First-principles data

| Formula | Symmetry | Functional | Remark | Result |
|---|---|---|---|---|
| RaAg2SiSe4 | I222 | PET-MAD-S 1.6 (machine-learned potential) | doubtful: it relaxed to a cell whose proportions differ from the given one's by over 8% | lowest zone-centre optic mode frequency (negative when imaginary) 35.18 cm^-1 |
| Ba3SnS4 | Pmm2 | PBEsol | - | lowest zone-centre optic mode frequency (negative when imaginary) 37.57 cm^-1 |
| Ru5Co3 | Im-3m | PBEsol | doubtful | lowest zone-centre optic mode frequency (negative when imaginary) -226.1 cm^-1 |
| Ti2CSb | P6_3/mmc | PBEsol | - | lowest zone-centre optic mode frequency (negative when imaginary) 80.18 cm^-1 |
| Hg6Zn4Se2TeS7 | Pm | Stillinger-Weber (force field) | - | lowest zone-centre optic mode frequency (negative when imaginary) 28.73 cm^-1 |
| NiCu6 | R-3 | HSE06 | - | lowest zone-centre optic mode frequency (negative when imaginary) 138.2 cm^-1 |
| ReFeRhGe | F-43m | HISS | doubtful | lowest zone-centre optic mode frequency (negative when imaginary) 139.2 cm^-1 |
| Ti2CrIr2NiIn2 | P-4m2 | PBEsol | - | lowest zone-centre optic mode frequency (negative when imaginary) 57.47 cm^-1 |
| palladium sulfide (PdS) | P6_3/mmc | LDA | - | lowest zone-centre optic mode frequency (negative when imaginary) 97.33 cm^-1 |
| Ti4CoGa3 | P4/mmm | PET-OMat-S (machine-learned potential) | - | lowest zone-centre optic mode frequency (negative when imaginary) 69.02 cm^-1 |
| Cd4N2Se | Cmcm | PET-OMat-S (machine-learned potential) | - | lowest zone-centre optic mode frequency (negative when imaginary) -106.5 cm^-1 |
| Ge3STe2 | Cm | PET-OMat-S (machine-learned potential) | - | lowest zone-centre optic mode frequency (negative when imaginary) 55.69 cm^-1 |
| Ir7Ga | Fm-3m | HSE06 | - | lowest zone-centre optic mode frequency (negative when imaginary) 88.45 cm^-1 |
| ZnHg4S2Se3 | Imm2 | Stillinger-Weber (force field) | - | lowest zone-centre optic mode frequency (negative when imaginary) 37.06 cm^-1 |
| HfZr2TiO8 | C222 | PBEsol | - | lowest zone-centre optic mode frequency (negative when imaginary) 93.47 cm^-1; one-third of the trace of the high-frequency dielectric tensor 4.873; long-wavelength refractive index n_∞ averaged over polarisation directions 2.207 |
| EuNi4Sb2 | I4/mcm | PBEsol | - | lowest zone-centre optic mode frequency (negative when imaginary) 55.43 cm^-1 |